Co5Sn11Ru3Te13 [P-1] was studied in r²SCAN, where its ΔH_f equals -0.23 eV atom⁻¹. Within r²SCAN, ScTlB [R-3m] is found to have a ΔH_f of -0.48 eV atom⁻¹. LaYO3 [Pnma] was studied in HSE06, where its ΔH_f equals -3.51 eV atom⁻¹. Within r2SCAN+rVV10, Mg4Zn2As2Te3 [R-3m] is found to have a ΔH_f of -0.74 eV atom⁻¹. In the lab, ZnF2 (P42/mnm) shows a formation enthalpy of -764.4 kJ/mol (298 K, fluorine bomb calorimetry). rutile ZnF2 [P42/mnm] was studied in HSE06, where its ΔH_f equals -2.50 eV atom⁻¹. PrNiSn3 [Cmmm] was studied in r²SCAN, where its ΔH_f equals -0.55 eV atom⁻¹. Pd6AuAl [P4/mmm] was studied in r²SCAN, where its ΔH_f equals -0.36 eV atom⁻¹. Within r²SCAN, Y5Zr2N6F2 [R-3m] is found to have a ΔH_f of -2.35 eV atom⁻¹. Within r2SCAN+rVV10, BeSiAs2 [Pca21] is found to have a ΔH_f of -0.29 eV atom⁻¹. Within r²SCAN, alpha-Bi2Sn2O7 [Cc] is found to have a ΔH_f of -1.63 eV atom⁻¹. Li2PdAl [F-43m] was studied in r²SCAN, where its ΔH_f equals -0.51 eV atom⁻¹. Ca(HSO4)2 [P-1] was studied in r2SCAN+rVV10, where its ΔH_f equals -1.77 eV atom⁻¹. Within HSEsol, HgMo2Te4 [P-3m1] is found to have a ΔH_f of -0.29 eV atom⁻¹. Within r²SCAN, ScNi3 [Pmc21] is found to have a ΔH_f of -0.37 eV atom⁻¹. Within r2SCANh, YAcN2 [Pna21] is found to have a ΔH_f of -1.53 eV atom⁻¹. Within r2SCANh, Cu16ZnGa15Se16S15At [P1] is found to have a ΔH_f of -0.67 eV atom⁻¹. Within r2SCAN+rVV10, Ga6Se7 [P3m1] is found to have a ΔH_f of -0.65 eV atom⁻¹. RbBaBiF6 [Cc] was studied in r2SCAN+U, where its ΔH_f equals -3.24 eV atom⁻¹. Within r²SCAN, ZrPdSn [F-43m] is found to have a ΔH_f of -0.86 eV atom⁻¹. Within r2SCAN+U, Ba3Mo2O9 [R-3c] is found to have a ΔH_f of -2.72 eV atom⁻¹. Within r²SCAN, NaAl7ON7H [C2/m] is found to have a ΔH_f of -1.58 eV atom⁻¹. Within PBEsol, Zr6Sn2C [Fm-3m] is found to have a ΔH_f of -0.54 eV atom⁻¹. Within r2SCAN+rVV10, Na2Ba2O3 [P63/mmc] is found to have a ΔH_f of -2.17 eV atom⁻¹. SnNb3O6 [P63/mcm] was studied in r²SCAN, where its ΔH_f equals -2.32 eV atom⁻¹.